Simulation summary

## a 3-layer stack of WS2 in AbA BcB CaC stacking, sites lettered from the bottom, anions in capitals, doped by two symmetric gates, carriers at 300 K, atoms held fixed, steps are vacuum above minus below, each extrapolated to the plane midway between the outermost atoms
DFT (LDA) results
remark: the same calculation in r2SCAN+rVV10 missed its lab check
potential step at a p-type carrier density of 3×10¹³ cm⁻²: -99.1 mV
potential step at a p-type carrier density of 1×10¹³ cm⁻²: -137.3 mV
potential step at a p-type carrier density of 0.3×10¹³ cm⁻²: -152.4 mV
built-in potential step without free carriers: -159.2 mV
Δφ (0.3×10¹³ electrons/cm²): -145.8 mV
Δφ (1×10¹³ electrons/cm²): -118.1 mV

## a parallel bilayer of InSe in AbbA BccB stacking, sites lettered from the bottom, anions in capitals, doped by two symmetric gates, carriers at 300 K, atoms held fixed, steps are vacuum above minus below, each extrapolated to the plane midway between the outermost atoms
rev-vdW-DF2 results
remark: the same calculation in r2SCAN+rVV10 missed its lab check
potential step at a p-type carrier density of 3×10¹³ cm⁻²: -9.0 mV
potential step at a p-type carrier density of 1×10¹³ cm⁻²: -9.3 mV
potential step at a p-type carrier density of 0.3×10¹³ cm⁻²: -9.5 mV
built-in potential step without free carriers: -9.6 mV
Δφ (0.3×10¹³ electrons/cm²): -10.8 mV
Δφ (1×10¹³ electrons/cm²): -13.2 mV

## 3-layer stack of BN in Ab Bc Ca stacking, site letters run upward, anions uppercase, doped between two symmetric gate electrodes, Fermi statistics at 300 K, nuclei fixed, step = V_above − V_below with each vacuum potential extrapolated to mid-height between the outermost atoms
rev-vdW-DF2 results
remark: the same calculation in r2SCAN+rVV10 missed its lab check
potential step at a p-type carrier density of 3×10¹³ cm⁻²: 22.7 mV
potential step at a p-type carrier density of 1×10¹³ cm⁻²: 109.6 mV
potential step at a p-type carrier density of 0.3×10¹³ cm⁻²: 216.3 mV
built-in potential step without free carriers: 273.9 mV

## 3-layer stack of H-MoTe2 in AbA BcB AbA stacking, site letters run upward, anions uppercase, doped between two symmetric gate electrodes, Fermi statistics at 300 K, nuclei fixed, step = V_above − V_below with each vacuum potential extrapolated to mid-height between the outermost atoms
DFT (LDA) results
remark: the same calculation in r2SCAN+rVV10 missed its lab check
potential step at a p-type carrier density of 3×10¹³ cm⁻²: 0.0 mV
potential step at a p-type carrier density of 1×10¹³ cm⁻²: 0.0 mV
potential step at a p-type carrier density of 0.3×10¹³ cm⁻²: 0.0 mV
built-in potential step without free carriers: 0.0 mV
Δφ (0.3×10¹³ electrons/cm²): 0.0 mV
Δφ (1×10¹³ electrons/cm²): 0.0 mV

## parallel-stacked bilayer WSe2 in AbA BcB registry, site letters run upward, anions uppercase, doped between two symmetric gate electrodes, Fermi statistics at 300 K, nuclei fixed, step = V_above − V_below with each vacuum potential extrapolated to mid-height between the outermost atoms
r²SCAN+rVV10 results
remark: this method missed its lab check
potential step at a p-type carrier density of 3×10¹³ cm⁻²: -26.5 mV
potential step at a p-type carrier density of 1×10¹³ cm⁻²: -40.2 mV
potential step at a p-type carrier density of 0.3×10¹³ cm⁻²: -45.5 mV
built-in potential step without free carriers: -47.9 mV
Δφ (0.3×10¹³ electrons/cm²): -40.9 mV
Δφ (1×10¹³ electrons/cm²): -29.8 mV

## Janus MoSSe homobilayer with atomic sequence S-Mo-Se-Se-Mo-S and stacking sequence AbA BcB from bottom to top, site letters run upward, anions uppercase, doped between two symmetric gate electrodes, Fermi statistics at 300 K, nuclei fixed, step = V_above − V_below with each vacuum potential extrapolated to mid-height between the outermost atoms
rev-vdW-DF2 with spin-orbit coupling results
remark: the same calculation in r2SCAN+rVV10 missed its lab check
potential step at a p-type carrier density of 3×10¹³ cm⁻²: -18.7 mV
potential step at a p-type carrier density of 1×10¹³ cm⁻²: -30.7 mV
potential step at a p-type carrier density of 0.3×10¹³ cm⁻²: -36.9 mV
built-in potential step without free carriers: -40.1 mV
Δφ (0.3×10¹³ electrons/cm²): -37.3 mV
Δφ (1×10¹³ electrons/cm²): -31.2 mV

## a bilayer of α-In2Se3 (fourfold side down) on α-In2Se3 (fourfold side up) in AcBbA BcCaB stacking, sites lettered from the bottom, anions in capitals, doped by two symmetric gates, carriers at 300 K, atoms held fixed, steps are vacuum above minus below, each extrapolated to the plane midway between the outermost atoms
rev-vdW-DF2 with spin-orbit coupling results
remark: the same calculation in r2SCAN+rVV10 missed its lab check
potential step at a p-type carrier density of 3×10¹³ cm⁻²: -0.6 mV
potential step at a p-type carrier density of 1×10¹³ cm⁻²: -2.4 mV
potential step at a p-type carrier density of 0.3×10¹³ cm⁻²: -5.7 mV
built-in potential step without free carriers: -10.7 mV
Δφ (0.3×10¹³ electrons/cm²): -11.9 mV
Δφ (1×10¹³ electrons/cm²): -14.3 mV

## WSi2N4/WSi2N4 bilayer at 0° twist in AbBcBbA BcCaCcB registry, site letters run upward, anions uppercase, doped between two symmetric gate electrodes, Fermi statistics at 300 K, nuclei fixed, step = V_above − V_below with each vacuum potential extrapolated to mid-height between the outermost atoms
rev-vdW-DF2 with spin-orbit coupling results
remark: the same calculation in r2SCAN+rVV10 missed its lab check
potential step at a p-type carrier density of 3×10¹³ cm⁻²: 13.6 mV
potential step at a p-type carrier density of 1×10¹³ cm⁻²: 42.2 mV
potential step at a p-type carrier density of 0.3×10¹³ cm⁻²: 93.5 mV
built-in potential step without free carriers: 139.2 mV
Δφ (0.3×10¹³ electrons/cm²): 84.4 mV
Δφ (1×10¹³ electrons/cm²): 40.4 mV